Simulation summary

a-InGaZnO4 (cooling rate 3 K/ps), Ga atom (bonded to 4 O at 1.82 to 1.87 Å), defect-free, melt-quenched sample 7
functional: r²SCAN with semicore states
remark: such values missed their lab check; a learned potential made the glass
C_Q(⁷¹Ga): 14.6 MHz

Ga2O3 with an amorphous structure, Ga atom (bonded to 4 O and 1 H; to 5 O without the defect; 1.73 Å from the defect) at an O vacancy holding one H (charge +1; as H on metal; the missing O was bonded to 3 Ga; nearest metals Ga at 1.7 Å, Ga at 1.8 Å, Ga at 2.4 Å, Ga at 3.0 Å and Ga at 3.1 Å)
functional: LAK on r²SCAN geometries
remark: such values missed their lab check; a learned potential made the glass; includes a lasting rearrangement of the glass
C_Q(⁷¹Ga): 20.8 MHz

a-In–Ga–Zn–O with cation ratio In:Ga:Zn = 1:3:2, Ga atom (bonded to 4 O at 1.81 to 1.93 Å), defect-free, melt-quenched sample 2
functional: LAK on r²SCAN geometries
remark: such values missed their lab check; a learned potential made the glass
C_Q(⁷¹Ga): 19.1 MHz

amorphous In-Ga-O with In:Ga = 1:2, Ga atom (bonded to 4 O; 3.27 Å from the defect) at an O vacancy (charge 0; the missing O was bonded to 4 In; nearest metals In at 1.9 Å, In at 2.1 Å, In at 2.2 Å, Ga at 3.3 Å and In at 3.6 Å)
functional: r2SCAN meta-GGA
remark: such values missed their lab check; a learned potential made the glass
C_Q(⁷¹Ga): 5.1 MHz
electric field gradient asymmetry parameter: 0.83